[r2SCAN+rVV10] (110)-oriented silicon terminated with one hydrogen per topmost surface atom, reaction Si-H* + HfCp(NMe2)3 → Si-Hf(NMe2)3* + CpH (HfCp(NMe2)3 = (cyclopentadienyl)tris(dimethylamido)hafnium), 1.25 nm² supercell (remark: not checked against measurements; the gaseous product is hardly bound there): adsorbed-product state energy with respect to the isolated reactants = 1.59 eV